Simulation summary

| formula | system | theory | remark | absolute value of the vacuum-level discontinuity across the film [eV] |
|---|---|---|---|---|
| isolated slab with 6 metal-atom layers built from bulk Fm-3m ZrO2 in the (100) orientation | H2O adsorbed on both faces, 2 per 26 Å² on each | PBEsol on r2SCAN+rVV10 geometries | not checked against measurements; the film left that phase as it relaxed, and what it became depends on the search; sensitive to the arrangement of H | 0.04 |
| free-standing Hf0.5Zr0.5O2 slab (parent phase: monoclinic P21/c, orientation: (-111), cation layers: 3) | Hf and Zr alternating plane by plane, 4 surface O swapped for 2 F apiece on each side of a cell of area 44 Å² | r2SCAN+rVV10 | not checked against measurements | 0.04 |